First-principles data

According to r2SCAN, for its lowest face, La5Si4 (P41212) has a γ_s of 0.91 J/m² and an electron work function of 2.72 eV.
At the r2SCAN, for its lowest face level, Mo7W5 (P2/m) shows a γ_s of 3.23 J/m² and an electron work function of 4.69 eV.
According to r2SCAN, for its lowest face, Hf4BN3 (Pm-3m) has a γ_s of 1.68 J/m² and an electron work function of 2.89 eV.
At the r2SCAN+rVV10, for its lowest face level, InRbSb (C2/m) shows a γ_s of 0.25 J/m² and an ionization potential of the surface of 2.46 eV.
At the r2SCAN+rVV10, for its lowest face level, HfTiN2 (R-3m) shows a γ_s of 1.86 J/m² and an electron work function of 2.45 eV.
According to r2SCAN, for its lowest face, HfS (P4/nmm) has a γ_s of 0.42 J/m² and an electron work function of 3.60 eV.
According to r2SCAN, for its lowest face, TaTiN (P3m1) has a γ_s of 2.24 J/m² and an electron work function of 3.94 eV.
According to r2SCAN, for its lowest face, GaNiY2 (P21/m) has a γ_s of 0.90 J/m² and an electron work function of 2.84 eV.
According to r2SCAN+rVV10, for its lowest face, ordered Cs0.5Na2.5Bi (P3m1) has a γ_s of 0.15 J/m².
At the PBEsol, for its lowest face level, ZrYN2 (R-3m) shows a γ_s of 1.37 J/m² and an electron work function of 2.03 eV.
According to r2SCAN, for its lowest face, VCrCuS4 (Imma) has a γ_s of 0.60 J/m² and an electron work function of 5.60 eV.
At the r2SCAN, for its lowest face level, Ta2S (Pbcm) shows a γ_s of 0.70 J/m² and an electron work function of 4.53 eV.
According to r2SCAN, for its lowest face, CaZr3O (Cmcm) has a γ_s of 0.95 J/m² and an electron work function of 3.12 eV.
At the r2SCAN, for its lowest face level, Zn2Ge3O8 (P4332) shows a γ_s of 1.16 J/m² and an ionization potential of the surface of 6.84 eV.
According to r2SCAN, for its lowest face, Pd5Gd3 (Cmcm) has a γ_s of 1.18 J/m² and an electron work function of 3.57 eV.
At the r2SCAN+rVV10, for its lowest face level, ZnPbAg2Te3S (Cm) shows a γ_s of 0.35 J/m² and an electron work function of 4.96 eV.
At the r2SCAN+rVV10, for its lowest face level, CuZn2GaTe4 (I-42m) shows a γ_s of 0.47 J/m².
According to r2SCAN, for its lowest face, TaZr2C3 (I4/mmm) has a γ_s of 1.56 J/m² and an electron work function of 3.48 eV.
At the r2SCAN+rVV10, for its lowest face level, La5Sr3Li4O12 (Pm) shows a γ_s of 0.90 J/m² and an electron work function of 2.47 eV.
According to r2SCAN+rVV10, for its lowest face, MnGe2Te4 (R-3m) has a γ_s of 0.17 J/m² and an electron work function of 4.84 eV.
According to r2SCAN+rVV10, for its lowest face, Ni5Ba2Ge4 (C2/m) has a γ_s of 0.68 J/m² and an electron work function of 2.12 eV.
According to r2SCAN, for its lowest face, Al2Sc3B2 (Cmmm) has a γ_s of 1.55 J/m² and an electron work function of 3.50 eV.
At the r2SCAN, for its lowest face level, anti-ThCr2Si2-type BiGd2O2 shows a γ_s of 0.82 J/m² and an electron work function of 3.31 eV.
According to r2SCAN, for its lowest face, Ta2V3C4 (C2/m) has a γ_s of 1.75 J/m² and an electron work function of 3.96 eV.